First-principles data

Compound & Symmetry & Case & Functional & Remark & Surface energy [J/m²] & observed \\
\hline
Mo$_3$KS$_3$ & P6$_3$/m & (0001)-oriented surface, film 4.4 angstroms in thickness & LDA & - & 1.23 & - \\
sudburyite (PdSb) & - & (11$\bar{2}$0)-oriented surface, film 8.1 angstroms in thickness & PBEsol & doubtful: it includes the strain energy of another functional's geometry & 0.92 & - \\
anatase-type ZrO$_2$ & - & (001)-oriented surface, film 8.1 angstroms in thickness & MACE-MPA-0 (machine-learned potential) & - & 1.10 & ZrO2 (monoclinic, P21/c): mean surface energy 2.9 J/m² (surface enthalpy, hydrated surface, averaged over facets, calorimetry on nanoparticles) \\
TiGeO$_4$ & Cmmm & (010)-oriented surface, film 12.9 angstroms in thickness & LDA & doubtful: it includes the strain energy of another functional's geometry & 1.20 & - \\
AlN & F-43m & (110) surface, 13.9 Å film & PBEsol & - & 2.43 & - \\
α-ThSi2-type SrSi$_2$ & - & (100)-oriented surface, film 4.4 angstroms in thickness & optB88-vdW & - & 0.95 & - \\
gamma-Y$_2$Si$_2$O$_7$ & - & (010)-oriented surface, film 16.2 angstroms in thickness & rev-vdW-DF2 & doubtful: it includes the strain energy of another functional's geometry & 1.24 & - \\
Cu$_3$AgCo & Imm2 & (010)-oriented surface, film 3.7 angstroms in thickness & PBE & - & 1.40 & - \\
ZnCd$_3$Se$_4$ & Cm & (010)-oriented surface, film 8.4 angstroms in thickness & PET-OMAD-S+D3(BJ) (machine-learned potential) & - & 0.52 & - \\
moganite (SiO$_2$) & - & (001)-oriented surface, film 13.7 angstroms in thickness & r2SCAN & - & 2.38 & SiO2 (amorphous): mean surface energy 0.259 J/m² (296 K, heat of solution) \\
(112̄0)-oriented GaVC₂ surface & P6₃mc, #186 & 8.2 Å thick film & LDA & doubtful: it includes the strain energy of another functional's geometry & 2.19 & - \\
In2Al5 & R-3m & (11-20) surface, 7.7 Å film & MACE-MPA-0 (machine-learned potential) & - & 0.48 & - \\
MgO & - & (110)-oriented surface, film 4.5 angstroms in thickness & PET-OMat-S (machine-learned potential) & - & 2.27 & MgO (Fm-3m): surface energy 1.2 J/m² (single crystal, solid-vapour) \\
zinc-blende GaN & F$\bar{4}$3m & (110)-oriented surface, film 9.7 angstroms in thickness & PBE & - & 1.70 & - \\
CaC$_2$-II & - & (010)-oriented surface, film 6.1 angstroms in thickness & LDA & doubtful: it includes the strain energy of another functional's geometry & 1.14 & - \\
Sn$_2$MgBr$_6$ & P$\bar{3}$1m & (10$\bar{1}$0)-oriented surface, film 6.2 angstroms in thickness & MACE-MPA-0 (machine-learned potential) & - & 0.15 & - \\
Pt2Mo-type Ni$_2$V & - & (010)-oriented surface, film 7.0 angstroms in thickness & MEAM (force field) & - & 2.53 & - \\
LiIn & Pm-3m & (110) surface, 9.4 Å film & PBEsol & - & 0.50 & - \\
TiTaGe2Si2 & C2 & (100) surface, 6.4 Å film & PET-OMAD-S (machine-learned potential) & - & 1.91 & - \\
C54 TiSi$_2$ & - & (010)-oriented surface, film 4.1 angstroms in thickness & PET-OMAD-S (machine-learned potential) & - & 2.26 & - \\
SiWO$_4$ & Cmmm & (100)-oriented surface, film 9.5 angstroms in thickness & LDA & doubtful: it includes the strain energy of another functional's geometry & 2.12 & - \\
SrBiO2Cl & Cmcm & (100) surface, 5.7 Å film & PBEsol & - & 0.79 & - \\
AgCo & R$\bar{3}$m & (11$\bar{2}$0)-oriented surface, film 9.5 angstroms in thickness & r2SCAN & doubtful: it includes the strain energy of another functional's geometry & 1.18 & - \\
Ni$_9$PtFe$_2$ & P$\bar{3}$m1 & (0001)-oriented surface, film 6.2 angstroms in thickness & PET-OMat-S (machine-learned potential) & - & 2.21 & - \\
Na2Au2PbGe & Cm & (010) surface, 9.3 Å film & r2SCAN & doubtful: it includes the strain energy of another functional's geometry & 0.56 & - \\
InN & - & (11$\bar{2}$0)-oriented surface, film 9.0 angstroms in thickness & revTPSS & doubtful: it includes the strain energy of another functional's geometry & 1.35 & - \\
CsCuO & Cmcm & (100) surface, 5.9 Å film & MACE-MPA-0+D3(BJ) (machine-learned potential) & - & 0.30 & - \\
CoB & Pnma & (100) surface, 10.2 Å film & revPBE & doubtful: it includes the strain energy of another functional's geometry & 2.83 & - \\
ScInS$_3$ & P6$_3$/mmc & (10$\bar{1}$0)-oriented surface, film 10.8 angstroms in thickness & PET-OMat-S (machine-learned potential) & - & 0.40 & - \\
L21 AlMn$_2$V & - & (110)-oriented surface, film 8.1 angstroms in thickness & PBE & doubtful: it includes the strain energy of another functional's geometry & 2.52 & - \\
AlGaNAs & R3m & (11$\bar{2}$0)-oriented surface, film 5.3 angstroms in thickness & PET-OMat-S (machine-learned potential) & - & 0.39 & - \\
MoWSi$_4$ & C2/m & (110)-oriented surface, film 5.9 angstroms in thickness & PET-MAD-S 1.6 (machine-learned potential) & - & 2.36 & - \\